DFT results

1. Cu2InAlO4 (P-3m1): MACE-MPA-0+D3(BJ) (machine-learned potential) ΔEf -1.65 eV/atom
2. MgZn4O5 (R3m): r2SCAN meta-GGA ΔEf -1.87 eV/atom
3. VMn2AlO6 (R3): r2SCAN meta-GGA (remark: not the ground state; doubtful: it includes the strain energy of another functional's geometry) ΔEf -2.50 eV/atom
4. CuI (P4/nmm), sheet, 1 layer: DFT-LDA electron band mass 0.33 mₑ
5. Al2PSb (P3m1): HSE06@PBE computed lowest direct band-gap energy E_dir 0.927 eV
6. TaCuS2 (P63mc), V substituting for Ta, 1 in 8: MACE-MPA-0 (machine-learned potential) substitution energy 0.73 eV
7. CsZnBP2O8 (P-1), substitutional Ge impurity at the P site (site 2 of 2), 1 in every 4 substituted: DFT-LDA unit-cell edge length a 7.532 angstrom, b lattice parameter 7.600 angstrom, c-axis lattice parameter 7.931 angstrom, average distance from the dopant site to its 4 nearest neighbors 1.744 angstrom, change in cell volume per atom 2.220 %
8. Ca2In2O5 (Ima2), substitutional Hg impurity at the In site (4-fold site), 1 in every 8 substituted: DFT (PBEsol) (remark: doubtful: it includes the strain energy of another functional's geometry) substitution energy 3.80 eV
9. InGaSe2 (R3m), two-dimensional structure, 1-layer slab: PBEsol+D3 computed electronic band gap 1.52 eV
10. CdHgS2 (R3m), neutral S vacancy (next to 1 Cd and 3 Hg), simulation box of 28 atoms: DFT-LDA computed widest band gap in the vicinity of the Fermi level 0.986 eV, computed highest occupied to lowest unoccupied eigenvalue gap 0.986 eV
11. L1₁-ordered PtCu(10-10), film 5.5 angstroms in thickness: vdW-DF-C09 computed electronic band gap 0.00 eV
12. HfZrN2(11-20) (P-6m2), film 7.9 angstroms in thickness: DFT (PBE) surface energy 2.46 J/m2
13. indium mononitride(10-10), film 12.4 angstroms in thickness: r2SCAN meta-GGA surface energy 1.44 J/m2
14. Be2MgZn2O5 (Cm): DFT (PBEsol) (remark: doubtful) reciprocal of the direction-averaged inverse hole effective mass 1.721 mₑ
15. TaNbCN (Pmm2), substitutional Ge impurity at the C site (next to 2 Nb and 4 Ta), 1 in every 8 substituted: r2SCAN meta-GGA electronic DOS in a window of about ±0.4 eV centered on the Fermi energy 0.518 states/eV per atom
16. K2NiF4-type Sr2VO4(001), film 6.4 angstroms in thickness: DFT (PBE) total magnetic moment per atom 0.11 μB/atom